First-principles data

Q: What does HSE06 ΔSCF on r2SCAN+rVV10 geometries give for a C atom (in C2H5; bonded to 2 H and C, and to Si of the surface; one of 3 alike) of reacted AlEt3 (split into Al (on N) and 3 × C2H5 (on Si)) on pristine β-Si3N4(0001) (surface coverage 0.67 nm⁻²) (remark: not checked against measurements; the surface is metastable, as it has a lower form; other products may be lower)?
A: The C 1s BE shift from C bound to 2 H, C and Al in gas-phase TEAl is 0.32 eV.

Q: What does RPBE on rescaled r2SCAN geometries give for trigonal Pd2Al3 (P-3m1, #164) (remark: not checked against measurements)?
A: The bulk ballistic conductance per unit area along [2-1-10] at 300 K is 0.546 ×10¹⁵ S/m².

Q: What does HSE06-D3(BJ)//r2SCAN+rVV10 give for the reaction Zr* + 4 F* + 2 SiH4(g) → Zr vacancy + ZrH2F2(g) + 2 SiH3F(g) at a top Zr atom (originally bonded to 6 F) on beta-ZrF4 (-111) (1.80 nm^2 surface supercell) (remark: r2SCAN+rVV10 missed its lab check on which materials etch)?
A: The energy change of the overall reaction per etched atom is 4.67 eV.

Q: What does HSE06 on r2SCAN geometries give for MgZnO2(Pmc21):Sb_Mg 6.25%, 1.3×10²¹ cm⁻³ (ordered (non-random) alloy, ordered array of neutral dopants, undoped-host r2SCAN cell, site point group Cs, SOC off) (remark: not checked against measurements; another form is close in energy, and other methods may prefer it; the valence band edge is ill-defined)?
A: The theoretical average energy of the lowest dopant band in the gap above the VB edge is 0.06 eV, the theoretical bottom of the lowest impurity band in the gap, above the valence band edge is 0.01 eV, the theoretical upper edge of the lowest in-gap impurity band above the VBM is 0.10 eV, the occupancy of the lowest in-gap impurity band is 100 %, the percentage of the lowest impurity band in the gap residing on Sb is 0.0 % and the weight on atoms neighboring Sb of the lowest impurity band in the band gap is 21 %.

Q: What does r2SCAN give for Ag diffusion along the Σ3 (111)[1-10] symmetric tilt grain boundary in fcc Cu (remark: this method missed its lab check)?
A: The relative energy of substitutional Ag, referenced to the most stable Ag state there is 0.00 eV and the energy of substitutional Ag paired with an Cu-site vacancy, relative to the lowest-energy Ag state there is 1.00 eV.

Q: What does PBEsol give for grain-boundary diffusion of N along the (11-22)[1-100] symmetric tilt boundary of hcp Ru (remark: the same calculation in r2SCAN missed its lab check)?
A: The migration activation energy Em of the N interstitial along [1-100] is 1.27 eV and the migration activation energy Em of the N interstitial along [11-2-3] is 1.11 eV.

Task: estimate the HSE06 result for a rhenium-for-antimony substitution (Re_{Sb}) in α-antimony telluride (remark: an unsure finite-size correction; spin-orbit coupling matters here, and is left out; less sure for a partly filled d or f shell; a lower state may be missing; a charge may not be stable; this method missed its lab check).
Answer: E(+/0) - E_VBM 0.27 eV and E_CBM - E(+/0) 0.20 eV

Q: What does r2SCAN give for an In atom (bonded to 5 O at 2.03 to 2.18 Å) in amorphous In-Ga-O with In:Ga = 2:1 (pristine structure from quench run 5) (remark: such values missed their lab check, which had only other elements; a learned potential made the glass)?
A: The quadrupole coupling constant C_Q of ¹¹⁵In is -169 MHz and the asymmetry parameter η of the electric field gradient tensor is 0.35.